Calculated properties

α-quartz SiO2(0001) with 9.7 geminal silanols per nm², after replacing 9.7 OH per nm² by Cl, 1.44 nm² cell; HSE06//r2SCAN+rVV10 (remark: a rebuilt layer, which a real surface needn't reach); energy of the highest occupied electronic state in the slab's upper half, with the vacuum level at zero: -9.02 eV; LUMO energy of the top half of the slab with respect to the vacuum level: -1.43 eV
non-crystalline Ga-Zn oxide of metal composition Ga:Zn = 1:1, O atom (bonded to 2 Ga and 1 Zn; 2.71 Å from the defect) at interstitial H (charge -1; as H on metal; nearest metals Zn at 1.6 Å, Ga at 1.8 Å, Zn at 2.4 Å, Ga at 3.0 Å and Zn at 3.1 Å); r²SCAN (remark: not checked against measurements; a learned potential made the glass; usually not the lowest form at this charge; without the cell's charged background, about 0.2 eV higher per unit of positive charge; with the core hole its sign may differ); ΔEB(O 1s, initial state) with respect to the pristine-film O average: -0.47 eV; initial-state chemical shift of the O 1s XPS binding energy from the same atom's defect-free value: -0.34 eV
TS2 (aqueous Si–O cleavage by H2F3⁻, Si(OSiH3)(OH)2-OH cluster model of SiO2), 3 further explicit waters, etchant at 1 mol/L, associative path; at this point: Si-O breaks; ωB97M-V/SMD//B3LYP-D4; Wiberg bond index of the Si–O bond to the leaving group: 0.22; IAO partial charge of the central Si: 1.94 e; q_IAO(leaving O): -0.76 e
Th diffusion along the coincidence interface of Ir(111) with Al-terminated α-Al2O3(0001), periodic interface cell with 3:1 surface cells, 30° between the lattices, Al2O3 strain -1.1% × -1.1%; r²SCAN (remark: this method missed its lab check; an idealized interface; the cell's two interfaces act on each other across the thin layer); energy difference between substitutional Th and the most stable state of Th there: 0.89 eV; energy of the Th_Ir–v_Ir pair above the most favourable Th configuration there: 0.00 eV
cubic Y2O3 (Ia-3), Ni on Y's site, on the Y site with 6 O neighbours at a mean 2.28 Å, net spin 0 μB at charge +1 and 1 μB at charge 0; HISS + one-dimensional multiphonon theory with HSE06 coupling (remark: a lower electronic state was found; the host also self-traps holes; such values missed their lab check badly, and real capture can be far faster); direct nonradiative multiphonon hole capture cross section at T = 300 K, initial charge state 0: 2.2e-16 cm²
gaseous ZrHF3, name: trifluorohydridozirconium; binary-encounter-Bethe (BEB) theory on G0W0 levels//ωB97X-D3(BJ) (remark: not checked against measurements); total ionisation cross section σ_ion for 12 eV electrons: 0.0370 Å²; total ionisation cross section σ_ion for 15 eV electrons: 0.389 Å²; total ionisation cross section σ_ion for 20 eV electrons: 1.81 Å²; total ionisation cross section σ_ion for 30 eV electrons: 4.17 Å²; total ionisation cross section σ_ion for 50 eV electrons: 6.50 Å²; total ionisation cross section σ_ion for 70 eV electrons: 7.47 Å²
an O vacancy in amorphous In-Ga-Zn oxide (In:Ga:Zn = 2:1:1), 171-atom sample no. 1; HISS + transition-state theory with r2SCAN prefactors (remark: a learned potential made the glass; not checked against measurements; corrected for the glass's own relaxation); log10(D [cm²/s]) (q = +2, T = 100 °C): -23.0; log10(D [cm²/s]) (q = +2, T = 200 °C): -18.1; log10(D [cm²/s]) (q = +2, T = 300 °C): -15.0
amorphous In-Zn oxide (In:Zn = 1:2), Zn atom (with a share of the trapped electrons; neighbours O at 1.98, 2.03 and 2.19 Å; nearest metal Zn at 2.60 Å; 1.46 Å from the defect) at an O vacancy with one H 2.9 Å away (charge -1; as H on metal; the missing O was bonded to 4 Zn; the metals nearest to the vacant site are Zn at 1.5 Å, Zn at 1.6 Å, Zn at 1.8 Å, Zn at 2.3 Å and Zn at 3.2 Å); LAK on r2SCAN geometries (remark: such values missed their lab check; a learned potential made the glass; it may ionize in a larger cell; metals trap two of the electrons, and in HSE06 such forms are almost never as stable as charge +1; the sign means little, as η is near 1); C_Q(⁶⁷Zn): -15.7 MHz; EFG asymmetry parameter η: 0.99